DFT results

When a surface Al atom (bonded to 3 N, and to C of the adsorbate; 1.8 Å below the adsorbate-free surface's top heavy atom) beside intact adsorbed CO on AlN(0001) with 75% F coverage relative to the top-layer Al sites (adsorbed at an areal density of 1.00/nm²) is calculated with r2SCAN ΔSCF on r2SCAN+rVV10 geometries (remark: its lab check passed, but had no case like this; the slab has an unscreened polarization field; the slab's own field lowers the top's lines by roughly 0.55 eV against the substrate's; a bond of the surface opens), the core-level Al 2p3/2 binding-energy shift (relative to the substrate's own line) is 0.47 eV and the initial-state part of the Al 2p3/2 shift (relative to the substrate's own line) is 0.25 eV.

We ran HSE06 ΔSCF on r2SCAN+rVV10 geometries on a surface Al atom (bonded to 3 O, and to F of the adsorbate; 0.2 Å below the adsorbate-free surface's top heavy atom) beside reacted WF6 (split into F5W (on Al and O) and F (on Al)) on clean amorphous Al2O3 surface (adsorbed at an areal density of 0.90/nm²) (remark: its lab check passed, but had no case like this; one small patch, and a learned potential made the glass; other products may be lower) and found that its core-level Al 2p3/2 binding-energy shift (relative to the substrate's own line) is 0.55 eV.

We ran r2SCAN ΔSCF on r2SCAN+rVV10 geometries on an Al atom (in CH3AlCl; bonded to C and Cl, and to Ge of the surface) of reacted AlMe2Cl (split into CH3AlCl (on Ge and Si) and CH3 (on Si)) on (100)-oriented Si0.5Ge0.5 with a bare surface (tilted dimers, p(2×2) superstructure) (adsorbed at an areal density of 0.82/nm²) (remark: not checked against measurements; one random arrangement of the alloy; other products may be lower) and found that its core-level Al 2p3/2 binding-energy shift (relative to Al bonded to 2 C and Cl in gaseous AlMe2Cl) is -1.22 eV, its initial-state part of the Al 2p3/2 shift (relative to Al bonded to 2 C and Cl in gaseous AlMe2Cl) is 1.62 eV and its final-state (screening) part of the Al 2p3/2 shift (relative to Al bonded to 2 C and Cl in gaseous AlMe2Cl) is -2.84 eV.

When an Al atom (bonded to 3 C, and to N of the surface) of intact adsorbed AlEt3 on pristine GaN(10-10) (adsorbed at an areal density of 1.01/nm²) is calculated with r2SCAN ΔSCF on r2SCAN+rVV10 geometries (remark: not checked against measurements; at best metastable, as a reacted form is lower), the core-level Al 2p3/2 binding-energy shift (relative to Al bonded to 3 C in gaseous AlEt3) is -0.89 eV, the initial-state part of the Al 2p3/2 shift (relative to Al bonded to 3 C in gaseous AlEt3) is 0.71 eV and the final-state (screening) part of the Al 2p3/2 shift (relative to Al bonded to 3 C in gaseous AlEt3) is -1.60 eV.